Task: estimate the r²SCAN+rVV10 result for a Cr atom (in C5CrO5; bonded to 5 C, and to O of the surface) of the adsorbed product of the step Cr(CO)6 → Cr(CO)5* + CO on hydroxylated monoclinic HfO2(-111), with 2.3 terminal OH and 2.3 bridging OH per nm² (coverage 0.76 per nm²) (remark: the product may have lower forms).
Answer: smallest bond length d(Cr–C) 1.83 Å, largest bonded Cr–C distance 1.93 Å, Cr(adsorbate)-O(surface) bond distance 2.17 Å and height z (z = 0 at the top heavy atom of the adsorbate-free surface) 1.9 Å